Al3Ga2Sb5 [I-4m2] by HSE06 → calculated Eg 1.29 eV
SrBaCl2Br2 [P4mm] by AFQMC → cohesion energy 4.221 eV per atom
W2V2CN [I-4m2], same cell size and shape as Ti2W2CN by PBEsol → average DOS within approximately ±0.2 eV of the Fermi level 0.700 states/eV per atom, Drude plasma energy ħω_p averaged over directions 3.749 eV, ħω_p,ab 3.867 eV, free-carrier plasma energy in the c direction 3.501 eV, product of resistivity and electron mean free path, averaged over directions 11.10 10⁻¹⁶ Ω m², ρ0λ within the basal plane 10.79 10⁻¹⁶ Ω m²
V2HfN [P4/nmm] by optB88-vdW (remark: doubtful: it includes the strain energy of another functional's geometry) → E_f -0.99 eV per atom
AlNiRuTi [F-43m] by PET-OMAD-S (machine-learned potential) → B0 189 GPa
V2MoTe6 [C2/m] by r²SCAN (remark: doubtful) → average DOS within approximately ±0.2 eV of the Fermi level 0.332 states/eV per atom
ZnMgO2 [P3m1], (0001)-plane biaxial strain: -2% by r²SCAN → volume per atom 11.6 Å³/atom
SnInZn2Pd4 [P4/mmm] by LDA → calculated Eg 0.00 eV
RbAu3Te2 [P-3m1] by optPBE-vdW (remark: doubtful: it relaxed to a cell whose proportions differ from the given one's by over 8%) → E_f -0.37 eV per atom
Ca4Au [Pm-3m] by PBEsol → average DOS within approximately ±0.2 eV of the Fermi level 1.033 states/eV per atom, Drude plasma energy ħω_p averaged over directions 3.196 eV, product of resistivity and electron mean free path, averaged over directions 24.16 10⁻¹⁶ Ω m²
Cd4SnSe5 [I-4], (001)-plane biaxial strain: +3% by PBEsol (remark: without LO-TO splitting) → maximum zone-center phonon frequency (no LO-TO splitting) 177 1/cm
KRbS5 [Cm] by PBEsol → static εr 6.3
AuRhWV [Pmmm] by HSE06 → E_f -0.02 eV per atom
NbIr [P4/mmm] by r²SCAN → average DOS within approximately ±0.2 eV of the Fermi level 0.765 states/eV per atom, mean Fermi speed 6.482 10⁵ m/s
PdNiSi4 [P4/mmm] by PBEsol → average DOS within approximately ±0.4 eV of the Fermi level 0.307 states/eV per atom, Voigt–Reuss–Hill shear modulus 33.02 GPa, polycrystalline Young's modulus (Hill) 92.12 GPa, maximum zone-centre vibrational frequency of the computational cell 397.6 1/cm, Voigt-Reuss-Hill Poisson ratio ν_VRH 0.395, vL (polycrystal) 5.986 km/s
PtRu [Pm-3m] by r²SCAN → average DOS within approximately ±0.2 eV of the Fermi level 1.338 states/eV per atom, mean Fermi speed 4.275 10⁵ m/s